{"compound": "amorphous InGaZnO4", "system": "O atom (bonded to 3 In; 3.21 Å from the defect) at an O vacancy holding one H (charge -1; as H on metal; the missing O was bonded to 1 In and 3 Ga; nearest metals Ga at 2.0 Å, Ga at 2.2 Å, Ga at 2.5 Å, In at 2.5 Å and In at 2.9 Å)", "method": "HSE06 on r2SCAN geometries", "remark": "such values missed their lab check; a learned potential made the glass; metals trap two of the electrons, and in HSE06 such forms are almost never as stable as charge +1", "electric quadrupole coupling constant C_Q of the O-17 nucleus [MHz]": 6.21}
{"compound": "amorphous In-Ga-Zn oxide (In:Ga:Zn = 2:1:1)", "system": "O atom (bonded to 2 In and 1 Zn; 3.81 Å from the defect) at an O vacancy holding two H (charge +2; as one H on metal and a hydroxyl; the missing O was bonded to 3 In and 1 Zn; nearest metals Zn at 1.8 Å, In at 2.1 Å, In at 2.4 Å, In at 2.4 Å and Ga at 3.8 Å)", "method": "HSE06 on r2SCAN geometries", "remark": "such values missed their lab check; a learned potential made the glass", "electric quadrupole coupling constant C_Q of the O-17 nucleus [MHz]": 4.60}
{"compound": "a-In–Ga–Zn–O with cation ratio In:Ga:Zn = 1:1:4", "system": "O atom (bonded to 1 In and 3 Zn; 3.46 Å from the defect) at an O vacancy (charge 0; the missing O was bonded to 1 Ga and 2 Zn; nearest metals Zn at 1.5 Å, Ga at 1.6 Å, Zn at 1.8 Å, Zn at 3.4 Å and In at 3.6 Å)", "method": "LAK on r2SCAN geometries", "remark": "such values missed their lab check; a learned potential made the glass", "electric quadrupole coupling constant C_Q of the O-17 nucleus [MHz]": 2.23}
{"compound": "a-InGaO (In:Ga = 1:5)", "system": "O atom (bonded to 3 In at 2.06 to 2.09 Å), melt-quench model no. 1, without defects", "method": "LAK on r2SCAN geometries", "remark": "such values missed their lab check; a learned potential made the glass", "electric quadrupole coupling constant C_Q of the O-17 nucleus [MHz]": 5.31}
{"compound": "amorphous In-Ga-Zn oxide (In:Ga:Zn = 5:1:3)", "system": "O atom (bonded to 3 In; 3.97 Å from the defect) at interstitial H (charge +1; as a hydroxyl; nearest metals Zn at 2.4 Å, In at 2.6 Å, Ga at 2.6 Å, In at 2.8 Å and In at 3.1 Å)", "method": "r2SCAN", "remark": "such values missed their lab check; a learned potential made the glass", "electric quadrupole coupling constant C_Q of the O-17 nucleus [MHz]": 4.88, "electric field gradient asymmetry parameter": 0.35}